First-principles data

Formula	Symmetry	Case	Functional	Remark	Result
Au	Fm-3m	Ge on Au's site next to a vacancy of Au, in the lowest form on its migration path	r²SCAN	a rival form or path lies close; the same calculation in PBEsol missed its lab check	relaxation volume -7.3 Å³
amorphous phase of InGaZnO4 (3 K/ps quench)	-	O atom (bonded to 1 Ga and 3 Zn at 1.85 to 2.12 Å), quenched structure 7, no defects	LAK on r2SCAN geometries	such values missed their lab check; a learned potential made the glass	quadrupole coupling C_Q of ¹⁷O 1.37 MHz
bare (001) surface of C54-TiSi2	-	surface Ti atom (bonded to 8 Si, and to C of the adsorbate; level with the adsorbate-free surface's top heavy atom) beside intact adsorbed C2H6, surface concentration Γ = 0.64 nm⁻²	RPBE ΔSCF on r2SCAN+rVV10 geometries	its lab check passed, but had no case like this; the thin slab distorts; the surface is metastable, as it has a lower form	core-level Ti 2p3/2 binding-energy shift (relative to the substrate's own line) 0.49 eV
freestanding (101)-oriented monoclinic Hf0.5Zr0.5O2 (P21/c) thin film with a thickness of 5 cation layers	-	Hf planes alternating with Zr planes, no capping or adsorbates	one-shot HSE06 on r2SCAN+rVV10 orbitals and geometries	this method missed its lab check; the k-mesh can miss a band edge	ionisation energy (from the bulk band edge, face with the higher vacuum level) 8.03 eV; ionisation energy (from the bulk band edge, face with the lower vacuum level) 7.34 eV
antipolar orthorhombic (Pbca) HfO2 with La on 6.25% of the cation sites and compensating vacancies on 1.56% of the O sites, with the dopants filling adjacent cation planes in turn, normal to the polar phase's c axis	-	σ = 0, Hf30La2O63 supercell	LDA	not checked against measurements	shortest edge of the pseudocubic cell 4.984 Å; middle edge of the pseudocubic cell 5.036 Å; longest edge of the pseudocubic cell 5.196 Å
interstitial F at the coincidence interface of C54 TiSi2(001) with Ru(0001)	-	one solute atom per 0.79 nm², matched at 1:3 surface cells, rotated by 29.9°, Ru strained by 2% and 1.4%, with a the shortest axis and c the longest	r²SCAN	not checked against measurements; an idealized interface, with no sites tried inside the Ru	segregation energy from an interstitial site in bulk TiSi2 (negative if bound) (most stable site) -0.45 eV
aqueous equilibrium [Sc(H2O)7]³⁺ ⇌ [Sc(OH)(H2O)5]²⁺ + H2O + H⁺	-	-	LC-ωPBE-D3(BJ)/SMD//B3LYP-D4 with no outer waters and a literature proton hydration energy	the same calculation in ωB97M-V/SMD missed its lab check; the method's mean absolute error on like measurements is 4.1 log units	pKa at 25 °C -1.2
one-OH-one-H-per-dimer Si(100)-(2×1) with all OH on the same side of the row	-	etch step (*Si)2(*SiH)Si(OH) + HF(g) + H2O(g) → (*Si)(*SiH)SiF(OH) + *SiH + H2O(g) (HF breaking the Si-Si back bond, with H2O as the proton's relay), in-plane supercell area: 1.18 nm2	transition-state theory on HSE06-D3(BJ)//r2SCAN+rVV10 with a ωB97M-V cluster correction	r2SCAN+rVV10 missed its lab check on barriers; a higher saddle may lie on the way	log10 of the rate constant of crossing the barrier in s⁻¹ (from the adsorbed state, 25 °C) -18.5; log10 of the rate constant of crossing the barrier in s⁻¹ (from the adsorbed state, 250 °C) -5.3; log10 of the rate constant of crossing the barrier in s⁻¹ (from the adsorbed state, 600 °C) 1.8
(Sc, Nb)-codoped t-ZrO2 (P42/nmc) with dopants on 3.12% and 3.12% of cation sites, respectively	-	cell and ions relaxed to zero stress, single Zr30ScNbO64 SQS cell	r2SCAN+rVV10	-	effective coordination number of Sc 6.5; mean bond length of Sc 2.170 Å; effective coordination number of Zr 6.7; mean bond length of Zr 2.154 Å; effective coordination number of Nb 4.3; mean bond length of Nb 1.927 Å
ZnSe	F-43m	slip by 1/2[1-10] on (111), in the shuffle set, under 2% compressive biaxial strain in the plane	HSE06 on r2SCAN geometries	not checked against measurements	unstable stacking fault energy (relaxed only along the normal) 801 mJ/m²
lone gold atom on a free-standing one-layer 1H-WSe2 membrane with a top-side Se vacancy dimer	-	adsorption geometry, approach from the underside	r2SCAN+rVV10	-	Bader charge of Au -0.11 e; Hirshfeld moment of Au 0.55 μB; net spin moment 1 μB; shortest Au-Se distance 2.81 Å
rutile titanium(IV) oxide	-	K at an interstitial site	HSE06	a lower state may be missing; the host's gap is unsure; this method missed its lab check	transition level above valence band (+1/0) 3.15 eV; transition level below conduction band (+1/0) 0.26 eV